First-principles data

Within DFT (r2SCAN), an O atom (bonded to 2 Ga and 1 Zn; 3.61 Å from the defect) at an O vacancy (charge 0; the missing O was bonded to 1 Ga and 2 Zn; nearest metals Ga at 1.6 Å, Zn at 1.7 Å, Zn at 2.1 Å, Zn at 2.9 Å and Ga at 3.0 Å) in amorphous InGaZnO4 of low density (5.24 g/cm³) (remark: not checked against measurements; a learned potential made the glass; includes a lasting rearrangement of the glass; with the core hole its sign may differ) is found to have an initial-state contribution to the O 1s binding energy shift from the average over O atoms in the defect-free film of -0.11 eV and an initial-state O 1s core-level binding energy shift relative to the same atom in the defect-free structure of -0.29 eV.